A N-for-O substitution (N(O)) in MgO (Fm-3m) (charge 0, spin 1/2, about D3d symmetry, nucleus: Mg with 5 O at 2.07 to 2.12 Å and 1 N at 2.14 Å, 2.14 Å from the atom with the most spin, mean of 6 alike) was studied in DFT-HSE06, where its e²qQ/h for ²⁵Mg equals -2.57 MHz, its EFG asymmetry parameter η equals 0.23, its spin density integrated over the atom's Voronoi cell equals 0.011 electrons, its p-projected spin magnetization within the atom's PAW sphere equals 0.002 electrons and its d-projected spin magnetization within the atom's PAW sphere equals 0.002 electrons.